otherwise clean AlAs(110), reaction CH3* → CH3(g) (desorption of a radical) at a surface Al atom, a neighbouring As bears nothing, 1.36 nm² cell
functional: rev-vdW-DF2//r2SCAN+rVV10
remark: not checked against measurements
desorption energy: 1.59 eV

otherwise clean InP(001)-2×4 with mixed dimers, reaction C2H5* → C2H5(g) (desorption of a radical) at a surface In atom, a neighbouring P bears nothing, 2.77 nm² cell
functional: RPBE//r2SCAN+rVV10
remark: not checked against measurements
desorption energy: 0.80 eV

H-covered 4H-SiC(0001) with bilayer steps, apart from the reacting sites, reaction SiH3* → SiH3(g) (desorption of a radical) at a surface C atom at a step's edge, adjacent C-H group, surface supercell of 2.62 nm²
functional: ωB97M-V//r2SCAN+rVV10
remark: not checked against measurements
desorption energy: 3.79 eV

otherwise clean GaAs(001)-c(4×4)β, reaction CH3* → CH3(g) (desorption of a radical) at a surface As atom, a neighbouring As bears nothing, the dimer is the middle one of its block, 1.28 nm² cell
functional: rev-vdW-DF2//r2SCAN+rVV10
remark: not checked against measurements
desorption energy: 1.34 eV

H-passivated GaN(0001), except at the reaction site, reaction CH3* → CH3(g) (desorption of a radical) at a surface Ga atom, 0.75 ML H coverage, H on an adjacent Ga, 1.05 nm² surface cell
functional: ωB97M-V//r2SCAN+rVV10
remark: not checked against measurements
desorption energy: 3.63 eV

otherwise clean GaAs(001)-β2(2×4) surface, reaction Cl* → Cl(g) (desorption of a radical) at a surface As atom, a neighbouring As bears nothing, the dimer is a top one, 2.55 nm² cell
functional: rev-vdW-DF2//r2SCAN+rVV10
remark: not checked against measurements
desorption energy: 1.93 eV

H-covered 4H-SiC(000-1) with bilayer steps, apart from the reacting sites, reaction Cl* → Cl(g) (desorption of a radical) at a surface Si atom at a step's edge, adjacent Si-H group, surface supercell of 2.62 nm²
functional: HSE06-D3(BJ)//r2SCAN+rVV10
remark: not checked against measurements
desorption energy: 4.95 eV

H-covered diamond(111), reaction H* → H(g) (desorption of a radical) at a surface C atom, 0.88 nm² cell
functional: ωB97M-V//r2SCAN+rVV10
remark: not checked against measurements
desorption energy: 4.68 eV

H-covered AlN(0001), reaction H* → H(g) (desorption of a radical) at a surface Al atom, H on three top atoms in four, 1.00 nm² cell
functional: r2SCAN+rVV10
remark: not checked against measurements
desorption energy: 3.72 eV